First-principles data

| crystal | space group | method | remark | bulk elastic modulus [GPa] |
|---|---|---|---|---|
| NaLaLi2Cl6 | R3 | HSE | - | 18 |
| MoAl2Cu | P4/mmm, No. 123 | EAM (force field) | doubtful: it relaxed to a cell whose proportions differ from the given one's by over 8% | 107 |
| CaAu2In | Fm-3m, No. 225 | r²SCAN | - | 72 |
| CsMg2Cd2Bi3 | P4mm, No. 99 | GGA-PBEsol | - | 23 |
| Mg4PdAg | P4/mmm, No. 123 | MACE-MPA-0 (machine-learned potential) | doubtful: it relaxed to a cell whose proportions differ from the given one's by over 8% | 52 |
| BaPbSe2 | P6_3/mmc, No. 194 | MACE-MPA-0 (machine-learned potential) | - | 41 |
| Rb4HgP2 | R-3m | GGA-PBEsol | - | 16 |
| Cu2GeSiAs4 | I-42m, No. 121 | PET-MAD-S 1.6 (machine-learned potential) | - | 76 |